{"formula": "amorphous In-Ga-Zn oxide (In:Ga:Zn = 2:3:1)", "case": "O atom (bonded to 2 In and 1 Ga at 1.84 to 2.13 Å), defect-free, quenched sample 8", "xc": "HSE06 on r2SCAN geometries", "remark": "such values missed their lab check; a learned potential made the glass", "nuclear quadrupole coupling constant C_Q of ¹⁷O [MHz]": 6.33}